Calculated properties

compound; system; functional; remark; ground-state Bader charge of C [e]; C Bader charge (core-hole state, incl. hole charge) [e]; Bader electrons gained by the adsorbate upon core-hole creation (overestimates the charge transfer)
bare, unpassivated (0001) surface of the α polymorph of Al2O3; C atom (bonded to H and 2 C, and to Al of the surface) of intact adsorbed ZrCp(NMe2)3, surface concentration Γ = 0.73 nm⁻²; r2SCAN on r2SCAN+rVV10 geometries; "partly dissociated, with a bond stretched by over 18%; at best metastable, as a reacted form is lower"; -0.41; -1.39; 0.16